## Rb₂PoCl₆ [P4₂/m, No. 84]
r2SCAN+rVV10 results
density: 3.05 g/cm³
energy above competing phases: 51 meV/atom
cohesive energy: 2.92 eV/atom